We ran r²SCAN+D3(BJ) on Kr (P63/mmc) and found that its total energy with respect to the face-centered cubic phase is 0.00 meV per atom. When Xe (Fmmm) is calculated with r²SCAN+D3(BJ), the total energy with respect to the face-centered cubic phase is 22.48 meV per atom.